Calculated properties

Crystal  Space group  Functional  Result
Mn2Ba2CsF11  #139  DFT-HSE06  calculated direct band gap 3.80 eV
TiNpCsS4  #2  DFT-HSE06  calculated direct band gap 2.47 eV
V3GaZn2O8  #148  DFT-HSE06  calculated direct band gap 3.11 eV
rubidium 2-thiobarbiturate (RbC4O2N2H3S)  #12  DFT-HSE06  calculated direct band gap 3.99 eV; calculated band gap including spin-orbit coupling 3.97 eV
YAm3Ti4O12  P1  DFT-HSE06  calculated direct band gap 0.21 eV
TlCuSb2S4  Cmcm  DFT-r2SCAN  calculated direct band gap 0.32 eV; calculated band gap including spin-orbit coupling 0.26 eV
CsLaCoCl6  C2  DFT-HSE06  calculated direct band gap 4.68 eV
MnHgIO6  #5  DFT-HSE06  calculated direct band gap 1.53 eV